With TASK, we obtain for Si_C near the SiO<sub>2</sub>/4H-SiC polar-face interfaces (model 3) (0.5 Å into the 4H-SiC from interface 2, the C face, (000-1), of 4H-SiC against SiO2, at a site bonded to 4 Si) (remark: one site in one model; includes a wider rearrangement of the stack; not converged with the cell's size; the same calculation in HSE06 missed its lab check) a transition level above valence band of 4H-SiC (+1/0) of 0.40 eV.